Computed values

Crystal & Space group & Case & Theory & Remark & Result \\
\hline
Fm-3m Al (100)/Fm-3m KBr (100) stack & - & - & r2SCAN+rVV10 & - & d_min (film–substrate) 3.16 Å; interfacial dipole 0.720 eV \\
C2/c CaAl4O7 (100)/P6_322 BaAl2O4 (10-10) interface, coincidence cell 2 & - & - & r2SCAN+rVV10 with HSE06 band edges & - & valence band offset ΔE_v (positive if lower in BaAl2O4) 0.562 eV; conduction band offset ΔE_c (positive if lower in BaAl2O4) 0.807 eV \\
Im-3m Ta(110) on F-43m ZnS(110) & - & - & r2SCAN+rVV10 & this method failed a lab check: work of separation & W_sep 2.58 J m-2 \\
Co (10-10)–monolayer MoSSe (S side down) interface & - & - & r2SCAN+rVV10 with HSE06 band edges & this method failed a lab check: a barrier's change between two contacts, against spectra & φ_Bn 0.564 eV; φ_Bp 1.38 eV \\
Fm-3m LiCl(100) on I-42d AgInS2(101) & - & - & r2SCAN+rVV10 & - & W_sep 0.252 J m-2; d_min (film–substrate) 2.49 Å; interfacial dipole -1.20 eV \\
Ag (001)/Sn-terminated 211 MAX-type Zr2SnC (0001) & - & - & r2SCAN+rVV10 & - & W_sep 2.15 J m-2; metal–substrate work of adhesion W_a (not exceeding 2σ_metal) 2.15 J m-2; Young–Dupré contact angle 48.5 deg; interfacial distance 2.32 Å \\
P-3m1 Ni2In3 (0001)/R-3m KNdTe2 (0001) stack & - & - & r2SCAN+rVV10 & - & d_min (film–substrate) 3.33 Å; interfacial dipole 3.31 eV \\
Y3Co/amorphous SiO2 interface & - & - & r2SCAN & a learned potential made the glass & effective work function of the metal on the dielectric 3.21 eV; Φ_m of the separated electrode 2.86 eV \\
Ia-3d Y3Al5O12(110) on Pnma LaYO3(100) & - & - & r2SCAN+rVV10 with HSE06 band edges & - & valence band offset ΔE_v (positive if lower in LaYO3) -0.557 eV; conduction band offset ΔE_c (positive if lower in LaYO3) -0.666 eV \\
P6/mmm La10Si8O3 (10-10)/Fm-3m Al (110) stack & - & - & r2SCAN+rVV10 & - & W_sep 1.64 J m-2; d_min (film–substrate) 2.52 Å; work function of La10Si8O3 minus that of Al -1.19 eV \\
Fe5Ir3 & Cmmm & compare: elements & RPBE & - & volume calculated with the RPBE functional 13.63 Å^3/atom; formation energy computed using the RPBE functional -0.040 eV/atom; RPBE max. site moment 3.07 Bohr magnetons \\
Pn-3m Cu2O (110)/Imma SiB3 (010) stack & - & - & r2SCAN+rVV10 & - & W_sep 2.90 J m-2; d_min (film–substrate) 1.70 Å; interfacial dipole -0.362 eV \\